Computed values

crystal & case & method & remark & net Si growth per cycle at 100 °C [atoms/nm²] & net Ti growth per cycle at 100 °C [atoms/nm²] & net Si growth per cycle at 200 °C [atoms/nm²] & net Ti growth per cycle at 200 °C [atoms/nm²] & net Si growth per cycle at 400 °C [atoms/nm²] & net Ti growth per cycle at 400 °C [atoms/nm²] \\
\hline
thermal ALD of TiSi2 on Si/Ti-terminated C54-TiSi2(131) (axes a < b < c) from Ti(CH3)2Cp2, then SiH3Cl & doses: 10 Pa for 2 s then 100 Pa for 10 s, with 5 s purges & a mean-field microkinetic model on r2SCAN+rVV10//rev-vdW-DF2 (worse than guessing on published processes) & this model missed its lab check; the model has no sink for the precursor's carbon, so any that stays limits growth; saturation is unsure, as dense layers rebuild the surface; no growth of TiSi2, with solid SiC favoured; that may be false, as this functional puts deposition too far uphill & 0.00 & 0.00 & 0.00 & 0.00 & 0.00 & 0.00 \\